{"formula": "the reaction H2O* + Cl* → HCl* + OH* on Si-terminated C54-TiSi2(111)", "xc": "rev-vdW-DF2", "remark": "not checked against measurements", "reaction energy with each species adsorbed separately [eV]": 0.27}
{"formula": "reaction SiF* + H* → HF* + Si* on Si-terminated hexagonal MoSi2(10-11)", "xc": "RPBE//rev-vdW-DF2", "remark": "not checked against measurements", "reaction energy with each species adsorbed separately [eV]": 1.34}